Simulation summary

Crystal & Case & Theory & Remark & Result \\
\hline
amorphous Ga2O3 & O atom (bonded to 3 Ga; 3.99 Å from the defect) at an O vacancy holding one H (charge +1; as H on metal; the missing O was bonded to 3 Ga; nearest metals Ga at 1.7 Å, Ga at 1.9 Å, Ga at 2.3 Å, Ga at 3.0 Å and Ga at 3.7 Å) & LAK on r2SCAN geometries & such values missed their lab check; a learned potential made the glass & oxygen-17 quadrupolar coupling C_Q 3.81 MHz \\
amorphous multicomponent oxide with In, Ga and Zn cations in a mole ratio of 2:1:2 & O atom (neighbours Zn at 1.95 Å (which has 4 O), Ga at 2.07 Å (5 O), In at 2.21 Å (6 O), In at 2.29 Å (6 O); 3.53 Å from the defect) at an O vacancy holding one H (charge +1; as H on metal; the missing O was bonded to 2 Ga and 1 Zn; nearest metals Ga at 1.7 Å, Zn at 2.1 Å, Ga at 2.8 Å, Zn at 2.9 Å and In at 3.4 Å) & HSE06 on r2SCAN geometries & such values missed their lab check; a learned potential made the glass; includes a lasting rearrangement of the glass & oxygen-17 quadrupolar coupling C_Q -2.25 MHz; η$_{Q}$ 0.44 \\
amorphous In-Zn-O with In:Zn = 2:1 & O atom (neighbours In at 2.10 Å (which has 4 O), In at 2.11 Å (5 O), In at 2.17 Å (5 O); 1.89 Å from the defect) at an O vacancy (charge +2; the missing O was bonded to 2 In and 1 Zn; nearest metals In at 2.4 Å, Zn at 2.6 Å, In at 2.8 Å, In at 3.0 Å and In at 3.1 Å) & HSE06 on r2SCAN geometries & such values missed their lab check; a learned potential made the glass & oxygen-17 quadrupolar coupling C_Q 4.01 MHz; η$_{Q}$ 0.62 \\
amorphous In-Ga-O with In:Ga = 1:5 & O atom (bonded to 3 Ga; 3.05 Å from the defect) at an O vacancy (charge 0; the missing O was bonded to 1 In and 2 Ga; nearest metals Ga at 1.3 Å, Ga at 1.4 Å, In at 2.6 Å, Ga at 3.3 Å and In at 3.7 Å) & LAK on r2SCAN geometries & such values missed their lab check; a learned potential made the glass & oxygen-17 quadrupolar coupling C_Q 5.35 MHz \\
amorphous Ga-Zn oxide (Ga:Zn = 1:5) & O atom (bonded to 4 Zn; 3.19 Å from the defect) at an O vacancy holding one H (charge +1; as H on metal; the missing O was bonded to 4 Zn; nearest metals Zn at 1.6 Å, Zn at 2.0 Å, Zn at 2.1 Å, Zn at 2.9 Å and Zn at 3.5 Å) & LAK on r2SCAN geometries & such values missed their lab check; a learned potential made the glass & oxygen-17 quadrupolar coupling C_Q -1.63 MHz \\
amorphous In-Ga-O with In:Ga = 2:1 & O atom (bonded to 2 In and 1 Ga; to 3 In and 1 Ga without the defect; 2.78 Å from the defect) at an O vacancy with one H 2.6 Å away (charge -1; as H on metal; the missing O was bonded to 3 In and 1 Ga; the metals nearest to the vacant site are In at 1.7 Å, Ga at 2.2 Å, In at 2.2 Å, Ga at 2.5 Å and Ga at 3.5 Å) & HSE06 on r2SCAN geometries & such values missed their lab check; a learned potential made the glass; metals trap two of the electrons, and in HSE06 such forms are almost never as stable as charge +1 & oxygen-17 quadrupolar coupling C_Q 4.72 MHz \\
amorphous multicomponent oxide with In, Ga and Zn cations in a mole ratio of 2:3:1 & O atom (bonded to 1 In and 2 Ga; 3.80 Å from the defect) at an O vacancy (charge +2; the missing O was bonded to 1 In, 1 Ga and 1 Zn; nearest metals Zn at 1.7 Å, Ga at 1.9 Å, In at 2.3 Å, Ga at 3.5 Å and Ga at 3.8 Å) & LAK on r2SCAN geometries & such values missed their lab check; a learned potential made the glass; the sign means little, as η is near 1 & oxygen-17 quadrupolar coupling C_Q -5.31 MHz \\
amorphous In-Ga-O with In:Ga = 3:1 & O atom (bonded to 3 In and 1 Ga at 1.96 to 2.44 Å), defect-free, quenched sample 7 & r2SCAN & such values missed their lab check; a learned potential made the glass & oxygen-17 quadrupolar coupling C_Q -3.21 MHz; η$_{Q}$ 0.06 \\
amorphous multicomponent oxide with In, Ga and Zn cations in a mole ratio of 3:2:1 & O atom (bonded to 3 In; 3.15 Å from the defect) at interstitial H (charge -1; as H on metal; nearest metals In at 1.8 Å, In at 2.2 Å, Zn at 2.8 Å, In at 3.2 Å and Ga at 3.4 Å) & HSE06 on r2SCAN geometries & such values missed their lab check; a learned potential made the glass; usually not the lowest form at this charge & oxygen-17 quadrupolar coupling C_Q 6.13 MHz \\
amorphous multicomponent oxide with In, Ga and Zn cations in a mole ratio of 2:1:3 & O atom (bonded to 3 In and 1 Zn at 1.99 to 2.21 Å) (the higher in coupling of 2 such), defect-free, quenched sample 5 & r2SCAN & such values missed their lab check; a learned potential made the glass & oxygen-17 quadrupolar coupling C_Q 0.81 MHz; η$_{Q}$ 0.79 \\
amorphous multicomponent oxide with In, Ga and Zn cations in a mole ratio of 1:3:6 & O atom (bonded to 2 Ga and 1 Zn; 3.60 Å from the defect) at interstitial H (charge +1; as a hydroxyl; nearest metals Ga at 2.4 Å, Ga at 2.5 Å, Zn at 2.6 Å, Zn at 2.7 Å and Ga at 2.9 Å) & HSE06 on r2SCAN geometries & such values missed their lab check; a learned potential made the glass & oxygen-17 quadrupolar coupling C_Q 5.02 MHz \\
amorphous Ga-Zn-O with Ga:Zn = 5:1 & O atom (bonded to 2 Ga and 1 Zn; 3.76 Å from the defect) at interstitial H (charge +1; as a hydroxyl; nearest metals Ga at 2.4 Å, Ga at 2.4 Å, Ga at 2.8 Å, Zn at 2.9 Å and Ga at 3.0 Å) & HSE06 on r2SCAN geometries & such values missed their lab check; a learned potential made the glass & oxygen-17 quadrupolar coupling C_Q 6.36 MHz \\
amorphous In-Zn-O with In:Zn = 5:1 & O atom (bonded to 3 In; 3.25 Å from the defect) at an O vacancy (charge 0; the missing O was bonded to 3 In; nearest metals In at 1.8 Å, In at 1.9 Å, In at 2.4 Å, Zn at 3.0 Å and In at 3.8 Å) & HSE06 on r2SCAN geometries & such values missed their lab check; a learned potential made the glass & oxygen-17 quadrupolar coupling C_Q -5.14 MHz \\
amorphous In-Zn-O with In:Zn = 1:2 & O atom (bonded to 2 In and 1 Zn at 2.02 to 2.18 Å), defect-free, quenched sample 5 & HSE06 on r2SCAN geometries & such values missed their lab check; a learned potential made the glass & oxygen-17 quadrupolar coupling C_Q 1.93 MHz \\
amorphous In-Ga-O with In:Ga = 1:2 & O atom (bonded to 3 In and 1 Ga; 2.58 Å from the defect) at an O vacancy (charge 0; the missing O was bonded to 1 In and 2 Ga; nearest metals Ga at 1.5 Å, In at 1.9 Å, Ga at 2.4 Å, In at 3.2 Å and Ga at 3.6 Å) & HSE06 on r2SCAN geometries & such values missed their lab check; a learned potential made the glass & oxygen-17 quadrupolar coupling C_Q 3.88 MHz \\
amorphous multicomponent oxide with In, Ga and Zn cations in a mole ratio of 2:1:1 & O atom (bonded to 3 In and 1 Ga; 2.57 Å from the defect) at an O vacancy holding two H (charge 0; as two H on metals; the missing O was bonded to 3 In; nearest metals In at 1.9 Å, In at 2.1 Å, In at 2.3 Å, In at 3.1 Å and Ga at 3.4 Å) & LAK on r2SCAN geometries & such values missed their lab check; a learned potential made the glass & oxygen-17 quadrupolar coupling C_Q 1.84 MHz \\
amorphous InGaZnO4 of low density (5.24 g/cm³) & O atom (bonded to 3 In; to 4 In without the defect; 3.60 Å from the defect) at an O vacancy with one H 4.2 Å away (charge -1; as H on metal; the missing O was bonded to 2 In and 1 Zn; the metals nearest to the vacant site are In at 1.6 Å, In at 1.8 Å, Zn at 2.2 Å, Zn at 2.6 Å and In at 3.4 Å) & LAK on r2SCAN geometries & such values missed their lab check; a learned potential made the glass; metals trap two of the electrons, and in HSE06 such forms are almost never as stable as charge +1 & oxygen-17 quadrupolar coupling C_Q 4.47 MHz \\
amorphous In-Ga-Zn oxide (In:Ga:Zn = 1:4:1) & O atom (bonded to 2 Ga and 1 Zn; 2.71 Å from the defect) at an O vacancy holding one H (charge +1; as H on metal; the missing O was bonded to 3 Ga and 1 Zn; nearest metals Ga at 1.8 Å, Ga at 2.0 Å, Ga at 2.4 Å, Zn at 2.6 Å and Ga at 3.6 Å) & r2SCAN & such values missed their lab check; a learned potential made the glass & oxygen-17 quadrupolar coupling C_Q 4.95 MHz; η$_{Q}$ 0.84 \\
amorphous In-Zn-O with In:Zn = 1:5 & O atom (bonded to 4 Zn at 1.89 to 2.18 Å), defect-free, quenched sample 4 & r2SCAN & such values missed their lab check; a learned potential made the glass & oxygen-17 quadrupolar coupling C_Q -2.15 MHz; η$_{Q}$ 0.19 \\
amorphous Ga-Zn-O with Ga:Zn = 2:1 & O atom (bonded to 2 Ga and 1 Zn; 3.67 Å from the defect) at an O vacancy (charge +2; the missing O was bonded to 2 Ga and 1 Zn; nearest metals Zn at 1.8 Å, Ga at 2.1 Å, Ga at 2.6 Å, Zn at 3.0 Å and Ga at 3.3 Å) & r2SCAN & such values missed their lab check; a learned potential made the glass & oxygen-17 quadrupolar coupling C_Q 2.23 MHz; η$_{Q}$ 0.30 \\
amorphous multicomponent oxide with In, Ga and Zn cations in a mole ratio of 1:2:1 & O atom (bonded to 2 Ga and 1 Zn at 1.83 to 1.90 Å), defect-free, quenched sample 7 & HSE06 on r2SCAN geometries & such values missed their lab check; a learned potential made the glass & oxygen-17 quadrupolar coupling C_Q 5.98 MHz \\
amorphous Ga-Zn-O with Ga:Zn = 1:2 & O atom (bonded to 3 Zn at 1.91 to 1.95 Å), defect-free, quenched sample 4 & HSE06 on r2SCAN geometries & such values missed their lab check; a learned potential made the glass & oxygen-17 quadrupolar coupling C_Q 2.67 MHz \\
In$_{2}$O$_{3}$ in the amorphous state & O atom (bonded to 3 In; 3.61 Å from the defect) at an O vacancy holding one H (charge +1; as H on metal; the missing O was bonded to 4 In; nearest metals In at 2.0 Å, In at 2.1 Å, In at 2.2 Å, In at 2.9 Å and In at 3.5 Å) & r2SCAN & such values missed their lab check; a learned potential made the glass & oxygen-17 quadrupolar coupling C_Q 5.46 MHz; η$_{Q}$ 0.34 \\
amorphous In-Zn oxide (In:Zn = 1:1) & O atom (bonded to 3 In; 3.50 Å from the defect) at interstitial H (charge -1; as a hydroxyl; nearest metals Zn at 2.5 Å, Zn at 2.7 Å, In at 2.8 Å, In at 2.8 Å and In at 3.0 Å) & HSE06 on r2SCAN geometries & such values missed their lab check; a learned potential made the glass; it may ionize in a larger cell; metals trap two of the electrons, and in HSE06 such forms are almost never as stable as charge +1 & oxygen-17 quadrupolar coupling C_Q 5.53 MHz \\